r2SCAN+rVV10 predicts that (3-aminopropyl)triethoxysilane adsorbed on W(110), with half a layer of O in threefold hollows (2×1) (molecular adsorption, coverage 0.59 nm⁻²) has a shortest bond length between an N atom of the adsorbate and an W atom of the surface of 2.27 Å, a largest change in C-N bond length on adsorption of 0.027 Å, a largest change in N-H bond length on adsorption of 0.016 Å and a largest Δd(C-C) on adsorption of 0.012 Å.